Ge(111)/GeO2 interface structure, interface number 2 / TASK (remark: one small model of the interface; the same calculation in HSE06 missed its lab check) / valence band offset (VBM of Ge less that of amorphous GeO2): 3.11 eV / conduction band offset (CBM of amorphous GeO2 less that of Ge): 1.39 eV
Mo (space group Im-3m), N migration by the interstitial mechanism, path: the lowest for long-range travel / r2SCAN (remark: the same calculation in PBEsol missed its lab check) / migration volume (positive if pressure raises the barrier): 1.5 Å³ / slope of the migration barrier with tensile biaxial strain in the (110) plane (minimum over orientations): -51 meV/% / slope of the migration barrier with tensile biaxial strain in the (110) plane (maximum over orientations): 18 meV/% / slope of the migration barrier with tensile strain under uniaxial stress along [100] (minimum over orientations): -43 meV/% / slope of the migration barrier with tensile strain under uniaxial stress along [100] (maximum over orientations): 48 meV/%